Calculated properties

r2SCAN meta-GGA gives Mg7Zn2In2 (#12) a volume of 21.2 Å³/atom.